* Ga₈AsN₇ (Fm3̄m, #225): BLYP (remark: doubtful: it includes the strain energy of another functional's geometry) mixing energy relative to GaN and GaAs in the Fm3̄m structure 243.1 meV per atom